1. Rh3BO6 [No. 62]: r²SCAN total magnetic moment per atom 0.00 μB per atom
2. MoNb2C3 [No. 164]: r²SCAN total magnetic moment per atom 0.00 μB per atom
3. LaTeF [No. 194]: r2SCAN+rVV10 total magnetic moment per atom 0.00 μB per atom
4. BeB12H12 [No. 140]: r²SCAN total magnetic moment per atom 0.00 μB per atom
5. TiMn5Ca4Sr2O18 [No. 147]: r2SCAN+U total magnetic moment per atom 0.00 μB per atom
6. Al4ZnAs4Se [No. 160]: r²SCAN total magnetic moment per atom 0.00 μB per atom
7. Rb2TeO4 [C2/m]: HSE06 total magnetic moment per atom 0.00 μB per atom
8. SnMgK2 [No. 194]: r²SCAN total magnetic moment per atom 0.00 μB per atom
9. Nb2PdBa3O9 [No. 164]: r²SCAN total magnetic moment per atom 0.00 μB per atom
10. Rh2Er3Ge3 [No. 63]: r²SCAN (remark: 4f moments left out) total magnetic moment per atom 0.00 μB per atom
11. Cu6Ni2Tb3CsSi6As2 [No. 115]: r²SCAN (remark: 4f moments left out) total magnetic moment per atom 0.00 μB per atom
12. Ti2HfSc2RbN6 [No. 164]: r²SCAN total magnetic moment per atom 0.00 μB per atom
13. Cu2Ni2Nb [No. 63]: r2SCAN-L total magnetic moment per atom 0.00 μB per atom
14. ZrAs3 [No. 62]: r2SCAN+D4 total magnetic moment per atom 0.00 μB per atom
15. Al6PtCd5Cu6S18 [No. 8]: r2SCANh total magnetic moment per atom 0.00 μB per atom
16. TbYSb2 [P-3m1]: r2SCAN+rVV10 (remark: 4f moments left out) total magnetic moment per atom 0.00 μB per atom